Computed values

According to r²SCAN+D3(BJ), Na₅LiCl₄Br₂ (space group C2) (remark: doubtful: it includes the strain energy of another functional's geometry) has an E_f of -2.08 eV per atom.

At the DFT-PBEsol level, HfSnO₄ (space group P2₁/c) shows an E_f of -2.61 eV per atom.